Computed values

## CO2 adsorbed on bare monoclinic ZrO2(-111), coverage 0.75 per nm², intact
ωB97M-V//r2SCAN+rVV10 results
adsorption energy (negative if bound): -1.47 eV

## layered hexagonal ZnO alloyed with Mg (8.33% of the cation sublattice), flat layers imposed, fully relaxed, single Zn44Mg4O48 SQS
r2SCAN+rVV10 results
mean Bader charge of Zn: 1.31 e
mean Bader charge of Mg: 1.74 e
mean Bader charge of O: -1.34 e

## ABC-type thermal CoAl ALD on Al/Co-terminated CoAl(110) (A = CoH(PF3)4, B = Al(N(CH3)2)3, C = H2), doses: 10 Pa for 2 s then 100 Pa for 10 s then 100 Pa for 10 s, with 5 s purges
a mean-field microkinetic model on RPBE//rev-vdW-DF2 (worse than guessing on published processes) results
remark: this model missed its lab check; growth from the precursor alone may be false; no growth of CoAl; that may be false, as this functional puts deposition too far uphill; not yet steady
net Al growth per cycle (400 °C): 0.24 atoms/nm²
net Co growth per cycle (400 °C): 0.00 atoms/nm²

## sapphire (Al2O3), cobalt substitutional on aluminum, lowest formation energy configuration for each q
DD-r2SCAN results
remark: the supercell may bias an open shell's anisotropy; not checked against measurements
lowest principal value of the elastic dipole (positive if it expands the crystal) (charge +1, Fermi level at the valence band top): -2.9 eV
middle principal value of the elastic dipole (positive if it expands the crystal) (charge +1, Fermi level at the valence band top): -2.9 eV
highest principal value of the elastic dipole (positive if it expands the crystal) (charge +1, Fermi level at the valence band top): 4.8 eV

## zinc blende ZnO with uncompensated vacancies on 4.17% of the O sites, stress-free, Zn48O46 cell
PBEsol results
remark: not checked against measurements
lattice constant a: 4.519 Å

## the gas-phase dissociative ionization e⁻ + AlH(OSiH3) → AlH + SiH3O⁺ (rearranged) + 2 e⁻
r2SCAN-D4//ωB97X-D3(BJ) results
remark: not checked against measurements
thermochemical threshold energy at 0 K: 10.85 eV

## nitrided SiO2 on Si0.75Ge0.25(110) strained to Si, model's only Si atom bonded to three O and one H in the amorphous SiO2 in a stack
PBEsol on HSE06 geometries results
remark: atoms' shifts narrowly missed their lab check; one small model of the interface; the frozen core made Si's shifts 12% too large in test molecules; includes this model's interface dipole
initial-state Si 2p binding-energy shift (relative to the mean line inside the Si0.75Ge0.25): 0.65 eV

## electron-impact cracking of SiHBrI2 gas to SiBrI2⁺ + H + 2e⁻
PBE0-D3(BJ)//ωB97X-D3(BJ) results
remark: not checked against measurements
thermochemical threshold energy at 0 K: 10.79 eV